Computed values

Mn₂RhSe₄ (No. 8)
functional: r2SCAN
average Mn vibrational frequency ωav: 151 cm⁻¹
average Rh vibrational frequency ωav: 164 cm⁻¹
average Se vibrational frequency ωav: 143 cm⁻¹